crystal & space group & system & experiment & functional & result \\
\hline
Ti8C4N & R-3m & - & - & r2SCAN & volume 12 Å³ per atom \\
Ba8Zn7Pd(CO3)8F16 & P-6 & no spin & - & r2SCAN & volume 13 Å³ per atom \\
Au$_{5}$Cu$_{7}$(311) & C2/m, no. 12 & - & - & r2SCAN & surface energy 1.2 J/m² \\
rutile-type iridium oxide & - & - & formation enthalpy -250 kJ/mol & r2SCAN & energy of formation -1.0 eV per atom \\